Calculated properties

HNMe2 adsorbed on Si(100)-(2×1), with one Br on each dimer atom (coverage 0.85 per nm², intact) was studied in r²SCAN+rVV10, where its surface preparation energy (distortion to the adsorption geometry) equals 0.00 eV, its E$_{def}$(adsorbate) equals 0.00 eV, its interaction energy (E$_{int}$) of the distorted fragments, adsorbate and surface equals -0.32 eV and its non-local dispersion part of the adsorption energy equals -0.17 eV.
H$_{2}$ on the bare palladium (111) surface (coverage 0.95 per nm², intact) was studied in r²SCAN+rVV10 (remark: at best metastable, as a reacted form is lower in r2SCAN+rVV10), where its surface preparation energy (distortion to the adsorption geometry) equals 0.03 eV, its E$_{def}$(adsorbate) equals 0.20 eV, its interaction energy (E$_{int}$) of the distorted fragments, adsorbate and surface equals -0.61 eV, its non-local dispersion part of the adsorption energy equals -0.08 eV, its change in zero-point vibrational energy on adsorption equals 0.07 eV and its highest harmonic ν̃ of the adsorbate equals 2856 1/cm.
Within r²SCAN+rVV10, CHF$_{3}$ on the bare aluminum (111) surface (coverage 0.91 per nm², intact) is found to have a surface preparation energy (distortion to the adsorption geometry) of 0.00 eV, an E$_{def}$(adsorbate) of 0.00 eV, an interaction energy (E$_{int}$) of the distorted fragments, adsorbate and surface of -0.17 eV, a non-local dispersion part of the adsorption energy of -0.11 eV, a change in zero-point vibrational energy on adsorption of 0.00 eV and a highest harmonic ν̃ of the adsorbate of 3080 1/cm.